{"compound": "CuInTiSe3", "space_group": "Cmcm", "method": "r²SCAN", "Drude plasma energy ħΩ_p [eV]": 0.65, "v_F,rms [×10⁵ m/s]": 2.13, "electrical resistivity times electron MFP [×10⁻¹⁶ Ω m²]": 281, "smallest intraband plasma frequency [eV]": 0.33, "Drude plasma energy (maximum over directions) [eV]": 0.91, "product of resistivity and electron mean free path along the most favourable axis [×10⁻¹⁶ Ω m²]": 148}
{"compound": "Sr2MgPt3Al4", "space_group": "P-4m2", "method": "r²SCAN", "Drude plasma energy ħΩ_p [eV]": 4.63, "v_F,rms [×10⁵ m/s]": 5.41, "electrical resistivity times electron MFP [×10⁻¹⁶ Ω m²]": 12.9, "smallest intraband plasma frequency [eV]": 3.06, "Drude plasma energy (maximum over directions) [eV]": 5.24, "product of resistivity and electron mean free path along the most favourable axis [×10⁻¹⁶ Ω m²]": 9.99}
{"compound": "Hf2NiPt", "space_group": "Amm2", "method": "r²SCAN", "Drude plasma energy ħΩ_p [eV]": 3.94, "v_F,rms [×10⁵ m/s]": 4.61, "electrical resistivity times electron MFP [×10⁻¹⁶ Ω m²]": 15.3, "smallest intraband plasma frequency [eV]": 3.56, "Drude plasma energy (maximum over directions) [eV]": 4.56, "product of resistivity and electron mean free path along the most favourable axis [×10⁻¹⁶ Ω m²]": 11.9}
{"compound": "Mg3Rh2Ga2", "space_group": "R-3m", "method": "r²SCAN", "Drude plasma energy ħΩ_p [eV]": 5.17, "v_F,rms [×10⁵ m/s]": 6.26, "electrical resistivity times electron MFP [×10⁻¹⁶ Ω m²]": 12.7, "smallest intraband plasma frequency [eV]": 3.04, "Drude plasma energy (maximum over directions) [eV]": 5.96, "product of resistivity and electron mean free path along the most favourable axis [×10⁻¹⁶ Ω m²]": 10.4}
{"compound": "MnNi14Cu", "space_group": "P4/mmm", "method": "r²SCAN", "Drude plasma energy ħΩ_p [eV]": 5.69, "v_F,rms [×10⁵ m/s]": 3.62, "electrical resistivity times electron MFP [×10⁻¹⁶ Ω m²]": 8.57, "smallest intraband plasma frequency [eV]": 5.57, "Drude plasma energy (maximum over directions) [eV]": 5.75, "product of resistivity and electron mean free path along the most favourable axis [×10⁻¹⁶ Ω m²]": 8.25}
{"compound": "Ga3Al11", "space_group": "Immm", "method": "r²SCAN", "Drude plasma energy ħΩ_p [eV]": 7.32, "v_F,rms [×10⁵ m/s]": 10.2, "electrical resistivity times electron MFP [×10⁻¹⁶ Ω m²]": 10.1, "smallest intraband plasma frequency [eV]": 6.22, "Drude plasma energy (maximum over directions) [eV]": 8.74, "product of resistivity and electron mean free path along the most favourable axis [×10⁻¹⁶ Ω m²]": 7.55}
{"compound": "Sr2Ag5Zn12", "space_group": "R-3m", "method": "r²SCAN", "Drude plasma energy ħΩ_p [eV]": 4.58, "v_F,rms [×10⁵ m/s]": 5.87, "electrical resistivity times electron MFP [×10⁻¹⁶ Ω m²]": 15.5, "smallest intraband plasma frequency [eV]": 4.38, "Drude plasma energy (maximum over directions) [eV]": 4.97, "product of resistivity and electron mean free path along the most favourable axis [×10⁻¹⁶ Ω m²]": 13.7}
{"compound": "SrNi4As3", "space_group": "P4/mmm", "method": "r²SCAN", "Drude plasma energy ħΩ_p [eV]": 4.26, "v_F,rms [×10⁵ m/s]": 4.22, "electrical resistivity times electron MFP [×10⁻¹⁶ Ω m²]": 11.8, "smallest intraband plasma frequency [eV]": 1.86, "Drude plasma energy (maximum over directions) [eV]": 5.05, "product of resistivity and electron mean free path along the most favourable axis [×10⁻¹⁶ Ω m²]": 8.43}
{"compound": "ordered Ba0.5Ca0.5Au", "space_group": "P4/mmm", "method": "r²SCAN", "Drude plasma energy ħΩ_p [eV]": 4.74, "v_F,rms [×10⁵ m/s]": 6.03, "electrical resistivity times electron MFP [×10⁻¹⁶ Ω m²]": 14.1, "smallest intraband plasma frequency [eV]": 4.69, "Drude plasma energy (maximum over directions) [eV]": 4.83, "product of resistivity and electron mean free path along the most favourable axis [×10⁻¹⁶ Ω m²]": 14.0}
{"compound": "Cu6InO8Cl", "space_group": "Fm-3m", "method": "r²SCAN", "Drude plasma energy ħΩ_p [eV]": 1.40, "v_F,rms [×10⁵ m/s]": 2.62, "electrical resistivity times electron MFP [×10⁻¹⁶ Ω m²]": 69.2, "current spin polarization [%]": 99}
{"compound": "YPd2Al2", "space_group": "P4/nmm", "method": "r²SCAN", "Drude plasma energy ħΩ_p [eV]": 5.17, "v_F,rms [×10⁵ m/s]": 5.45, "electrical resistivity times electron MFP [×10⁻¹⁶ Ω m²]": 10.7, "smallest intraband plasma frequency [eV]": 4.06, "Drude plasma energy (maximum over directions) [eV]": 5.64, "product of resistivity and electron mean free path along the most favourable axis [×10⁻¹⁶ Ω m²]": 8.83}
{"compound": "Ca8Fe3N8", "space_group": "C2/m", "method": "r²SCAN", "Drude plasma energy ħΩ_p [eV]": 0.96, "v_F,rms [×10⁵ m/s]": 2.19, "electrical resistivity times electron MFP [×10⁻¹⁶ Ω m²]": 121, "smallest intraband plasma frequency [eV]": 0.61, "Drude plasma energy (maximum over directions) [eV]": 1.17, "product of resistivity and electron mean free path along the most favourable axis [×10⁻¹⁶ Ω m²]": 80.3}